[r2SCAN] K2Na5O2Br2Cl in I4/mmm: net magnetic moment μ = 0.00 μB per atom
[PBEsol] SiB2O5 in P-421m: net magnetic moment μ = 0.00 μB per atom
[r2SCAN] In2Ge3Te3O18 in P321: net magnetic moment μ = 0.00 μB per atom
[r2SCAN] GdPdSb in P63mc (remark: the magnetic order is undecided): net magnetic moment μ = 0.00 μB per atom
[vdW-DF3-opt2] CsBiCl6 in R-3: net magnetic moment μ = 0.00 μB per atom
[r2SCAN] TlPO3 in P21/c: net magnetic moment μ = 0.00 μB per atom
[PBE] Rh6AgGe3Sb in P-6m2: net magnetic moment μ = 0.00 μB per atom
[r2SCAN] NaLaS2 in C2: net magnetic moment μ = 0.00 μB per atom
[r2SCAN] Li3Mg2TaO6 in C2/m: net magnetic moment μ = 0.00 μB per atom
[r2SCANh] In2TiO5 in Pnma: net magnetic moment μ = 0.00 μB per atom
[PBE] LaNiAsO in P4/nmm: net magnetic moment μ = 0.00 μB per atom
[r2SCAN+rVV10] Al2TeS2 in Cc: net magnetic moment μ = 0.00 μB per atom
[r2SCAN+rVV10] SrThPt2 in Pmmn: net magnetic moment μ = 0.00 μB per atom
[HSE06+D3] ZnScON in P3m1: net magnetic moment μ = 0.00 μB per atom
[r2SCAN+U] CuV2O6 in P-1 (remark: the magnetic order is undecided): net magnetic moment μ = 0.00 μB per atom
[PBE] ThIr3 in R-3m: net magnetic moment μ = 0.00 μB per atom